DFT results

[r²SCAN+rVV10] WMo3S2Te6 in Cm, no. 8, Mo_Te[0] (site 2 of 6), 24-site supercell: calculated HOMO-LUMO gap = 0.000 eV
[hybrid DFT (HSE06)] Ge5Si3 in P-4m2, Sb substituting for Ge (site 3 of 3), 1 in 20: calculated HOMO-LUMO gap = 0.000 eV
[DD-PBE0] CaInAlF6 in P312, neutral Cu interstitial, 27-atom cell: calculated HOMO-LUMO gap = 2.855 eV, net magnetic moment of the simulation cell (spin only) = 1 μ_B, largest local spin magnetic moment μ_spin = 0.173 μ_B
[DFT (r2SCAN)] K2SnSeTe in P21/m, no. 11, Bi_Te, doped with 25% bismuth: calculated HOMO-LUMO gap = 0.000 eV
[DFT (PBEsol)] In3AlN4 in Pmm2, neutral Al vacancy, 32-atom cell: calculated HOMO-LUMO gap = 0.000 eV
[hybrid DFT (HSE06)] Sn4Si4CGe7 in P1: calculated HOMO-LUMO gap = 0.137 eV
[hybrid DFT (HSE06)] La2FeAlO6 in I4/m, Zn substituting for Fe, 1 in 4 (remark: not the ground state): calculated HOMO-LUMO gap = 1.509 eV, net magnetic moment of the simulation cell (spin only) = 14 μ_B, largest local spin magnetic moment μ_spin = 4.137 μ_B
[GAM] Si3Ge2Sn in Pm, no. 6, P_Si (site 5 of 6), 1/12 substitution: calculated HOMO-LUMO gap = 0.000 eV
[DFT (PBEsol)] NaAuI4O12 in P1, no. 1, Zr_I (site 2 of 4), 1/8 substitution: calculated HOMO-LUMO gap = 0.178 eV
[DFT (PBEsol)] In2Ga5As6Sb in Cm, no. 8, Ga_i[0], 42-site supercell: calculated HOMO-LUMO gap = 0.000 eV
[DFT (LDA)] Cu2CdGeTe4 in I-42m: calculated HOMO-LUMO gap = 0.000 eV
[HISS] 2H-indium monoarsenide, Ta_In, doped with 6.25% tantalum: calculated HOMO-LUMO gap = 0.570 eV, net magnetic moment of the simulation cell (spin only) = 2 μ_B, largest local spin magnetic moment μ_spin = 1.220 μ_B